First-principles data

tetragonal Cd4TeS3 [I-42m], (102) slab by r2SCAN+rVV10 => surface formation energy 0.49 J/m²
calcium-ferrite-type CaGa2O4 [Pnma], (100) slab by r2SCAN+rVV10 => ionization potential (IP) 4.34 eV
rhombohedral La3ScO6 [R-3], (21-34) slab by DFT (r2SCAN) => ionization potential (IP) 4.30 eV
orthorhombic SrSn2O3 [Pnma] by strained cells' levels (r2SCAN, without spin-orbit coupling) => deformation potential constant for holes 1.9 eV
triclinic Ga2Si4O11 [P1] by DD-RSH-CAM with spin-orbit coupling => computed DD-RSH-CAM minimum direct gap minus fundamental gap 0.12 eV
tetragonal SrMg3SiN4 [I41/a] by DFT (r2SCAN) => phonon thermal conductivity κph in the direction where it is highest, from the Boltzmann equation with r2SCAN at room temperature 3.64 W m⁻¹ K⁻¹
hexagonal ScInO3 [P63cm] by hybrid DFT (HSE06) => net magnetization 0.00 μ_B/atom
Al2VO5 [Pnnm] by hybrid DFT (HSE06) => computed electronic band gap 2.82 eV
tetragonal Ga2SnTe [I-42d] by DFT (r2SCAN) => e-ph coupling parameter for 0.1 doped holes per atom using the r²SCAN functional 0.58, r2SCAN logarithmically averaged phonon energy ħω_log at a doping of 0.1 holes per atom 9.4 meV, r2SCAN superconducting transition temperature from anisotropic theory with 0.1 holes per atom 1.9 K, superconducting critical temperature Tc at a hole concentration of 0.1 per atom in r2SCAN 1.9 K
orthorhombic ScAl3N4 [Amm2] by Slack's formula on r2SCAN's elastic constants => κ_lat at room temperature from Slack's equation 18.2 W m⁻¹ K⁻¹
orthorhombic LuVO3 [Pnma] by r2SCAN+U => mass per unit volume 8.31 g cm⁻³, energy above the lowest-energy combination of other phases -21 meV per atom
monoclinic LiAsO3 (lithium metaarsenate) [C2/c], temperature: 300 by hybrid DFT (HSE06) => BTE-calculated κ_latt in the direction of easiest heat flow at room temperature (DFT-HSE06) 6.47 W m⁻¹ K⁻¹, isotropic average of κl at room temperature in the absence of isotopic disorder (HSE06 Boltzmann transport calculation) 4.43 W m⁻¹ K⁻¹, 4ph share of the total scattering rate of heat-carrying phonons at room temperature (HSE06 phonon BTE) 19.1 %, κ-weighted median phonon MFP (HSE06, BTE, 300 K) 24.6 nm, κL along a at room temperature (HSE06, BTE) 3.61 W m⁻¹ K⁻¹, lattice thermal conductivity along the b axis at room temperature from the Boltzmann transport equation with HSE06 3.28 W m⁻¹ K⁻¹